Computed values

r2SCAN predicts that As1 C2 Ga1 Hf4 (P-6m2) has a mean Bader effective charge Q<sub>B</sub> of Hf of 1.76 e, a mean Bader effective charge Q<sub>B</sub> of Ga of -1.13 e, a mean Bader effective charge Q<sub>B</sub> of C of -2.25 e and a mean Bader effective charge Q<sub>B</sub> of As of -1.42 e.